DFT results

Compound, Symmetry, Case, Theory, Volume [Å³/atom]
tetragonal Ti2CuNi3Al2, #115, -, r2SCAN+rVV10, 12.6
TaW2Nb, Pm, -, r2SCAN+SOC, 16.8
tetragonal LiAgB2O4, #82, -, revTPSS, 8.6
orthorhombic Ti2RuSi2, #71, +0.8% biaxial strain parallel to (001), PET-OMat-S (machine-learned potential), 15.0